* Ca2Rh5GaP2 [#127]: DFT (r2SCAN) L* 77, a* -3, color parameter b* 4, CIELAB chroma 4
* La8Ga2Bi [#12]: DFT (r2SCAN) L* 83, a* -1, color parameter b* 3, CIELAB chroma 3
* LaTi2Co2 [#139]: DFT (r2SCAN) L* 81, a* -2, color parameter b* 0.00, CIELAB chroma 2
* Au3Zn2Ga2 [#12]: DFT (r2SCAN) L* 87, a* 1, color parameter b* 2, CIELAB chroma 2
* Sr6RhPt [#38]: r2SCAN+rVV10 L* 77, a* 0.00, color parameter b* 6, CIELAB chroma 6
* Mg4ZrAu5 [P4/mmm]: DFT (r2SCAN) L* 90, a* 0.00, color parameter b* 5, CIELAB chroma 5
* Ni3Zn2Al [P4/mmm]: DFT (r2SCAN) L* 78, a* 1, color parameter b* 15, CIELAB chroma 15
* CaRu2Al10 [Cmcm]: DFT (r2SCAN) L* 81, a* -2, color parameter b* -1, CIELAB chroma 2
* Ir3Ga2B [#25]: DFT (r2SCAN) L* 73, a* 0.00, color parameter b* 1, CIELAB chroma 1
* LaRu2Ga2 [#139]: DFT (r2SCAN) L* 76, a* 1, color parameter b* 3, CIELAB chroma 3
* Pd8PtTe2 [#12]: DFT (r2SCAN) L* 82, a* 2, color parameter b* 2, CIELAB chroma 2
* Ca2Rh2In [#15]: DFT (r2SCAN) L* 78, a* -1, color parameter b* 0.00, CIELAB chroma 1
* CaLaRh2Al4 [#38]: DFT (r2SCAN) L* 74, a* 5, color parameter b* 1, CIELAB chroma 5
* ZrTi4Co5 [P4/mmm]: DFT (r2SCAN) L* 75, a* 2, color parameter b* -4, CIELAB chroma 5
* Ti3Ta2Ge3 [#193]: DFT (r2SCAN) L* 77, a* -1, color parameter b* 6, CIELAB chroma 6
* MgVRh2 [#225]: DFT (r2SCAN) L* 79, a* 1, color parameter b* 0.00, CIELAB chroma 1
* VNi2Rh [#59]: DFT (r2SCAN) L* 87, a* -1, color parameter b* -2, CIELAB chroma 2
* Sr2ZnSn3 [#194]: DFT (r2SCAN) L* 79, a* 1, color parameter b* 0.00, CIELAB chroma 1
* Y6Bi3SbSe2 [#12]: r2SCAN+rVV10 L* 66, a* 2, color parameter b* -4, CIELAB chroma 4
* BaCu5In [I-4m2]: DFT (r2SCAN) L* 80, a* 8, color parameter b* 6, CIELAB chroma 10
* Fe2RhIr [#123]: DFT (r2SCAN) L* 86, a* -3, color parameter b* 2, CIELAB chroma 3
* Sc2TaFe [P4mm]: DFT (r2SCAN) L* 75, a* 2, color parameter b* -2, CIELAB chroma 2
* Au5Al2Sn2 [#2]: DFT (r2SCAN) L* 87, a* 0.00, color parameter b* 2, CIELAB chroma 2
* Ni3PdSe8 [#12]: r2SCAN+rVV10 L* 79, a* -2, color parameter b* 2, CIELAB chroma 2